[r2SCAN+U] SrMgNiF6 (P-31c): constant-volume specific heat capacity at 298 K = 0.669 J/(g K)